Calculated properties

At the HISS level, the Zr–Ga complex (ZrSi–GaSi) in α-quartz silica (P3_221) (μ_tot(q = +1) = 2 μB, μ_tot(q = 0) = 1 μB, q = +1 in a metastable atomic configuration) (remark: the same atoms are lower as another defect; such values missed their lab check) shows a vertical emission energy for radiative capture of an electron by the defect in charge state +1 of 6.71 eV and a Franck-Condon photoionization energy for hole release from charge +1 of 2.27 eV.
At the r²SCAN+rVV10 level, monoclinic P21/c ZrO2 co-doped with Sr (6.25%) and W (6.25%) on the cation sublattice (cell and ions relaxed to zero stress, single Zr28Sr2W2O64 SQS cell) shows an effective coordination number of Sr of 6.7, an average length of bonds to Sr of 2.378 Å, an effective coordination number of Zr of 6.6, an average length of bonds to Zr of 2.141 Å, an effective coordination number of W of 6.2 and an average length of bonds to W of 1.968 Å.
According to r2SCAN, B on Al's site next to C on N's site in wurtzite AlN (P63mc) (charge -1, Cs symmetry, atom: the defect's C, with 1 B and 3 Al as neighbours) has a largest eigenvalue of the on-site force-constant matrix (all other atoms held fixed) of 26.1 eV/Å², an on-site force constant along the intermediate principal axis (all other atoms fixed) of 22.5 eV/Å² and a lowest eigenvalue of the single-atom Hessian (all other atoms frozen) of 21.0 eV/Å².
At the harmonic transition-state theory on optB88-vdW//rev-vdW-DF2 level, HCOOH* → COOH* + H* on EtCp-precovered Rh(111) (1.9 EtCp/nm²) (supercell area of 1.57 nm²) (remark: the same calculation in rev-vdW-DF2 missed its lab check on clean surfaces' barriers; any barrier to entering the layer is left out) shows a log10 of the reactive sticking coefficient at 300 °C, neglecting site blocking by the layer of -1.8.
According to r2SCAN, defect complex of an oxygen vacancy and an added nitrogen atom near the a-Hf0.5Zr0.5O2/a-SiO2 heterointerface (1.2 angstroms inside the Hf0.5Zr0.5O2 (amorphous) from interface 1) (remark: one site in one model; a nearby site is lower; a lower state of another sort isn't counted; a lower structure may be missing; not checked against measurements) has a ΔE_pass relative to N2 molecules, EF at mid-gap of a-Hf0.5Zr0.5O2 (negative = exothermic) of -0.08 eV and a DFT reaction energy of NH3 passivation with 3/2 H2 by-product, EF at mid-gap in amorphous Hf0.5Zr0.5O2 (negative values exothermic) of 0.91 eV.
At the transition-state theory on RPBE with r²SCAN+rVV10's prefactor level, a single Pd adatom at an A step (with a square microfacet) of Cu(111) (remark: the same calculation in r2SCAN+rVV10 missed its lab check on barriers) shows a per-path rate constant for hopping along the foot of the step at 25 °C of 5.4e+06 s⁻¹, a per-path rate constant for hopping along the foot of the step at 100 °C of 7.7e+07 s⁻¹, a per-path rate constant for hopping along the foot of the step at 250 °C of 1.6e+09 s⁻¹ and a per-path rate constant for hopping along the foot of the step at 400 °C of 8.7e+09 s⁻¹.
At the ωB97M-V//ωB97X-D3(BJ) level, the gas-phase addition MoO2Br2 + HF → MoO(OH)Br2F (remark: not checked against measurements) shows an enthalpy change from reactants to products at 298 K of -10.5 kJ/mol, a Gibbs free energy of reaction at 100 °C and 1 bar of 39.9 kJ/mol, a Gibbs free energy of reaction at 200 °C and 1 bar of 53.7 kJ/mol, a Gibbs free energy of reaction at 300 °C and 1 bar of 67.5 kJ/mol and a Gibbs free energy of reaction at 400 °C and 1 bar of 81.1 kJ/mol.
At the r2SCAN level, a Be interstitial (Be_i) in zinc-blende gallium arsenide (in the lowest-lying minimum on its diffusion path) (remark: this method missed its lab check) shows a diagonal component of the isotropic elastic dipole tensor, P11 = P22 = P33 (charge state +2, EF at VBM, positive for lattice expansion) of 5.1 eV.
At the r2SCAN level, Na on the Nb site (NaNb) in niobium diboride (P6/mmm) shows a Bader charge on Na of 0.79 e, a local magnetic moment on Na of 0 μB, a relaxation volume of 0.4 Å³, a closest Na-B contact of 2.44 Å and a closest Na-Nb contact of 3.10 Å.
At the detailed balance with unit sticking on rev-vdW-DF2 level, AlCpI2 adsorbed on Al-terminated D023-ZrAl3(110) (remark: this method missed its lab check on binding energies; some starts fell apart, so it may be short-lived) shows a log10(kd/s⁻¹) for desorption at 200 °C of -8.1, a log10(kd/s⁻¹) for desorption at 300 °C of -3.6 and a log10(kd/s⁻¹) for desorption at 400 °C of -0.5.
At the r²SCAN-D4//ωB97X-D3(BJ) level, an intermediate in the gas-phase ligand-exchange reaction MoH(O)2Br + BH3 → MoH2(O)2 + BH2Br (singlet, with both the reactant and the product bonds) (remark: not checked against measurements) shows an enthalpy at 298 K with respect to the infinitely separated reactants of -85.7 kJ/mol.
At the CCSD(T)//ωB97X-D3(BJ) level, the gas-phase dissociative ionization e⁻ + MgH(NEt2) → Mg(NEt2)⁺ (rearranged) + H + 2 e⁻ (remark: not checked against measurements) shows a thermochemical reaction threshold ΔE(0 K) of 9.57 eV.